DFT results

Q: What does DFT (r2SCAN) give for Ba3SrCa3 intermetallic (P6/mmm, no. 191)?
A: The ħω_p is 1.05 eV, the Fermi velocity vF (rms) is 1.71 ×10⁵ m/s, the figure of merit ρ0λ is 87.2 ×10⁻¹⁶ Ω m², the smallest intraband plasma frequency is 0.91 eV, the largest principal plasma frequency is 1.28 eV and the product of resistivity and electron mean free path along the most favourable axis is 62.6 ×10⁻¹⁶ Ω m².

Task: estimate the r2SCAN+rVV10 result for Ca2SeCl2 (R-3m, no. 166).
Answer: electron eff. mass (ab plane) 0.57 m₀ and electron effective mass along c 2.4 m₀

Q: What does r2SCAN+U+rVV10 give for InVBF6 (P1, no. 1)?
A: The K0 is 13 GPa.

Task: estimate the DFT (r2SCAN) result for Hf2Rh3Ir3 intermetallic (Pmmm, no. 47) (remark: metallic, and in good metals electrons carry most of the heat).
Answer: bulk-to-shear modulus ratio 1.83, longitudinal wave velocity 5.23 km/s, vt 2.94 km/s, average acoustic velocity 3.27 km/s, Debye temperature TD 394 K and minimum lattice thermal conductivity κ_min 1.0 W/m·K